| compound | symmetry | case | theory | remark | result |
|---|---|---|---|---|---|
| fluorite-type CoSi₂ | - | - | CHGNet 0.3.0 (machine-learned potential) | without LO-TO splitting | highest zone-center phonon frequency 177 cm⁻¹ |
| Cs₂AgTaS₄ | Fddd | -1.5% uniaxial strain along [100] | AM05 | doubtful | mean electron effective mass 2.82 electron masses |